Compound & Symmetry & System & Theory & Remark & Result \\
\hline
hexagonal SrCuBi & P6$_3$/mmc, no. 194 & dilute Si impurity & r2SCAN+rVV10 & it replaces Bi & enthalpy of solution at saturation 0.81 eV; relaxation volume ΔV$_{rel}$ -16.6 Å³ per solute atom \\
orthorhombic Ti$_3$SiN & Cmcm, no. 63 & dilute Ni impurity & r2SCAN meta-GGA & it replaces Si & enthalpy of solution at saturation 0.41 eV; relaxation volume ΔV$_{rel}$ -0.6 Å³ per solute atom \\
tetragonal NbAs & I4$_1$md, no. 109 & dilute Cr impurity & r2SCAN meta-GGA & it replaces Nb & enthalpy of solution at saturation 1.13 eV; relaxation volume ΔV$_{rel}$ -2.1 Å³ per solute atom; magnetic moment m of the solute 2.8 μ_B \\
hexagonal Zr$_3$Ti$_2$Ga$_3$ & P6$_3$/mcm, no. 193 & dilute Al impurity & r2SCAN meta-GGA & it replaces Ga & enthalpy of solution at saturation 0.11 eV; relaxation volume ΔV$_{rel}$ 1.6 Å³ per solute atom \\